Calculated properties

formula  symmetry  theory  ΔE_f [eV per atom]
vanadium tungsten oxide (VWO₅)  #62  DFT (r2SCAN)  -2.37
Ba2SrH4(CN2)  P4/mbm  DFT (r2SCAN)  -0.74